Simulation summary

formula, case, method, remark, magnitude of the difference between its faces' vacuum levels [eV]
isolated slab with 5 metal-atom layers built from bulk non-polar Pbcn ZrO2 in the (111) orientation, "indices for (a, b, c) = (5.0, 5.6, 5.2) Å, substitutional NH on O sites, 2 per 48 Å² on each side", r2SCAN on r2SCAN+rVV10 geometries, not checked against measurements; the Pbcn crystal isn't quite a minimum; it may have no barrier to the lower form; sensitive to the arrangement of H; only metastable, 0.01
"slab model of the monoclinic HfO2 (-101) surface (P21/c, free-standing, 8 cation layers)", 3 NH3 adsorbed on each surface per 35 Å² cell, LDA on r2SCAN+rVV10 geometries, not checked against measurements; some molecules are loosely bound and turn easily; sensitive to the arrangement of H, 0.48
polar o-phase (Pca21) Hf0.5Zr0.5O2 (110) film with 8 layers of metal ions and vacuum on both sides, "P ∥ c, alternating Hf/Zr planes, 3 HF(ads)/37 Å² on each face", LDA on r2SCAN+rVV10 geometries, not checked against measurements; sensitive to the arrangement of H, 0.01